| Compound | Case | Functional | Remark | ¹¹⁵In NQCC (C_Q) [MHz] |
|---|---|---|---|---|
| a-InGaZnO₄ (low density, 4.75 g/cc) | In atom (bonded to 5 O at 2.09 to 2.16 Å), sample 5, generated by quenching, no defect introduced | LAK on r2SCAN geometries | such values missed their lab check, which had only other elements; a learned potential made the glass | 322 |